PBEsol on HSE06 geometries predicts that the Si_N-Ti_Si associate in β-Si3N4 (No. 176) (charge +2, spin 3/2, on the N site with 3 Si at a mean 1.74 Å, about Cs symmetry, nucleus: Si with 4 N at 1.71 to 1.78 Å, 3.09 Å from the atom with the most spin, mean of 2 alike) (remark: the ground state is unsure; the isotropic part lacks core polarization) has an isotropic ²⁹Si hyperfine coupling a of -6.90 MHz and an axial ²⁹Si hyperfine coupling b (A∥ = a + 2b) of -0.38 MHz. LAK ΔSCF on r²SCAN geometries predicts that an In atom (with a share of the trapped electrons; neighbours O at 2.15, 2.22, 2.23 and 2.39 Å; nearest metal Zn at 2.69 Å; 3.71 Å from the defect) at an O vacancy (charge 0; the missing O was bonded to 3 In and 1 Zn; nearest metals In at 2.2 Å, In at 2.3 Å, Zn at 2.4 Å, Zn at 3.2 Å and Zn at 3.2 Å) in amorphous InGaZnO_x (In/Ga/Zn molar ratio 2/1/3) (remark: not checked against measurements; a learned potential made the glass; it may ionize in a larger cell; includes a lasting rearrangement of the glass) has a core-level In 3d binding-energy shift (relative to its element's mean in the defect-free film) of -0.66 eV. r²SCAN+rVV10 gives a freestanding (0001)-oriented film of wurtzite ZnO (P63mc, 6 cation layers thick) (OH⁻/H⁺ adsorbed on the positive/negative polar surface, 4 of each per 2×2 supercell of area 36 Å²) (remark: not checked against measurements; without spin, though a triplet is lower in r2SCAN+rVV10; includes the effect of the field from its faces' net charge) an excess stress per face along the cell's 6.46 Å edge (positive if tensile) of 4.26 N/m, an excess stress per face perpendicular to the cell's 6.46 Å edge (positive if tensile) of 4.31 N/m and a magnitude of the shear excess stress per face along the cell's 6.46 Å edge of 0.09 N/m. r2SCAN predicts that the Si_Al-O_i associate in sapphire (Al2O3) (q = -3) (remark: such values missed their lab check) has an initial-state O 1s binding-energy shift from the perfect crystal (one atom 3.5 Å from the defect's centre, the higher in value of 2 sorts there) of -0.56 eV, an initial-state O 1s binding-energy shift from the perfect crystal (one atom 3.6 Å from the defect's centre) of -1.46 eV, an initial-state O 1s binding-energy shift from the perfect crystal (one atom 3.8 Å from the defect's centre) of -2.09 eV and an initial-state O 1s binding-energy shift from the perfect crystal (one atom 3.9 Å from the defect's centre) of -2.30 eV. LAK ΔSCF on r²SCAN geometries gives an In atom (neighbours O at 2.08, 2.10, 2.12, 2.14 and 2.35 Å; nearest metal Zn at 3.00 Å; 2.36 Å from the defect) at an O vacancy (charge +2; the missing O was bonded to 2 In and 2 Zn; nearest metals In at 2.4 Å, Zn at 2.5 Å, Zn at 2.7 Å, In at 2.8 Å and Zn at 2.9 Å) in amorphous indium zinc oxide with an atomic In:Zn ratio of 1:2 (remark: not checked against measurements; a learned potential made the glass; includes a lasting rearrangement of the glass; without the cell's charged background, about 0.2 eV higher per unit of positive charge) a core-level In 3d binding-energy shift (relative to its element's mean in the defect-free film) of 0.43 eV. PBEsol gives the band of the symmetric Si-Cl stretch of Cl bonded to Si (mixed with the skeletal bend at Si bonded to Cl, two O and Si; one mode per cell) at the reacting site after the step O-H* + O-Si(SiCl3)Cl2* → (O)2Si(SiCl3)Cl* + HCl (earlier: Si2Cl6 binds at O-H and loses Cl as HCl; SiCl3 = trichlorosilyl) on a-InGaZnO4 with 6.9 surface OH sites per nm² (cell area 1.2 nm²) (remark: not checked against measurements; one small patch, and a learned potential made the glass; another conformer than in r2SCAN+rVV10; a dipole slope is far from the other methods'; the product may have lower forms; less sure, as it couples to atoms that were held) an infrared intensity (per cell, field normal to the surface) of 41 km/mol. r2SCAN predicts that the 14 O atoms (those within 4 Å of the defect) at interstitial H (charge -1; as H on metal; nearest metals Ga at 1.6 Å, Zn at 1.8 Å, Ga at 3.0 Å, Ga at 3.1 Å and Ga at 3.2 Å) in amorphous gallium zinc oxide with an atomic Ga:Zn ratio of 2:1 (remark: not checked against measurements; a learned potential made the glass; usually not the lowest form at this charge; includes a lasting rearrangement of the glass; without the cell's charged background, about 0.2 eV higher per unit of positive charge) has a mean initial-state O 1s binding-energy shift (relative to the same atoms without the defect) of -0.10 eV. r²SCAN molecular dynamics gives the recoil ejection of Ti from the surface of bare C54-TiSi2(001) (0 K, 1.57 nm² cell, one trajectory: Ti kicked outward along the normal with 7.239 eV, 2 Ti-Ti and 8 Ti-Si bonds to the surface, 0.07 Å below the topmost atom) a magnetic moment within the Ti's atomic spheres (at 103.02 fs) of 2.38 μB and a magnetic moment within the Ti's atomic spheres (at 130.84 fs) of 2.43 μB.